First-principles data

Crystal  Symmetry  System  Method  Remark  Calculated E_g [eV]  expt.
C2N2O6S2  C2/c  at 1.5 GPa  r2SCAN+rVV10  -  4.10  -
CuAuAl2Se4  I-4  at 4 GPa  DFT (r2SCAN)  -  1.31  -
YPtSn  F-43m  -  DFT (r2SCAN)  -  0.00  -
ordered FeAl1.5Ga0.5  Fd-3m  on the lattice of Fe2Al3Si  DFT (r2SCAN)  -  0.00  -
PbSiGe2  Amm2  -  OFR2  -  0.00  -
Ru4Au5  I4/mmm  -  hybrid DFT (HSE06)  -  0.00  -
potassium metaniobate (KNbO3)  Pm-3m  at 4 GPa  DFT (r2SCAN)  -  1.99  -
ordered W1.5Mo0.5Si  Fmm2  -  PBEsol+DMFT  -  0.00  -
ZnWO4  P2/c  -2% biaxial strain in the (010) plane  GLLB-SC  -  4.77  -
RbFeGaF6  P312  +1.2% shear strain between [0001] and [1-100]  PBE0  doubtful: the cells may differ in a second way, such as a distortion that only some of them made, so their differences needn't come from the stated change  4.35  -
Co3PtCu  R3m  -  EV93  -  0.00  -
ordered PbS0.4Se0.2Te0.4  I4mm  +2% biaxial strain in the (110) plane  AK13  -  1.57  -
HfTiZr2O2  Cm  -  hybrid DFT (HSE06)  -  0.00  -
LiAlSiGeO6  P2  +0.5% biaxial strain in the (010) plane  DFT (PBEsol)  -  4.28  -
SrCu2O3  Cmmm  +3.6% shear strain between [001] and [010]  vdW-DF  -  0.00  -
TaAsP  P2/c  +1.6% uniaxial strain along [010], other dimensions held  hybrid DFT (HSE06)  -  0.00  -
LiNbRhIn  F-43m  on the lattice of LiNbRhAl  hybrid DFT (HSE06)  -  1.10  -
ordered AlAs0.8Sb0.2  I-4  +2.25% uniaxial strain along [001]  DD-r2SCANH  -  2.03  -
PdS2O5  C2/c  +1.2% biaxial strain in the (010) plane  hybrid DFT (HSE06)  -  2.44  -
GeSe3  P21/m  +1.6% biaxial strain in the (001) plane  hybrid DFT (HSE06)  -  0.30  GeSe3 (amorphous): optical gap 2.12 eV (film, evaporated, annealed at 250 C, Tauc plot)
Li2BeSnSe4  I-4  -  DFT (PBEsol)  -  1.84  -
W2NbS2Se2Te2  P3m1  -  HSE06+D3(BJ)  -  0.00  -
ZnCu4In  F-43m  -  DFT (r2SCAN)  -  0.00  -
Co2AgCu  P4mm  -  HISS  -  0.00  -
RbZnAuTe2  Cmme  -2.4% biaxial strain in the (010) plane  vdW-DF  -  1.70  -
YHf4Mn5  P4/mmm  -  MS-PBEl  -  0.00  -
Mg5BeSSe5  R3  -  GW (G0W0 from r2SCAN)  -  4.67  -
ordered TiSe1.75Te0.25  P3m1  -  HSE06+D3(BJ)  -  0.00  -
AgCNSe  Pnnm  +2.4% biaxial strain in the (010) plane, other dimensions held  HSE12  -  3.41  -
Ni2AuAgSn4  P2/m  -  PBEsol+DMFT  -  0.00  -
In3AsSb2  P-3m1  +1.6% uniaxial strain along [0001], other dimensions held  hybrid DFT (HSE06)  -  0.00  -
α-perfluoromethane  -  at 8 GPa  r2SCAN+D3(BJ)-ATM  -  11.45  -